Compound & Space group & System & Functional & Calculated electronic band gap [eV] \\
\hline
HfAu4Ga & - & (100)-oriented slab, ~7 Å slab cut parallel to {110} of the tetragonal parent structure, with Ag occupying the outermost Au sites & BEEF-vdW & 0.00 \\
V3Cu(010) & Cmmm & 3.9 Å thin film & PBEsol & 0.00 \\
In3AlGa3P2As5 & Cm & - & DD-RSH-CAM & 1.27 \\
Rh6CoPt2 & - & (100)-oriented slab, with a thickness of about 11 Å, orientation given in the ordered crystal's own axes & PBEsol & 0.00 \\
AgZn2GaO4 & I-42m & - & r²SCAN & 0.48 \\
Sc2Co2Si & C2/c & - & HSE06 & 0.00 \\
FePd2Cu(100) & I4/mmm & 5.8 Å thin film & PBEsol+SOC & 0.00 \\
AuIn2SnBi(11-20) & P3m1 & 4.5 Å thin film & HSE06 & 0.00 \\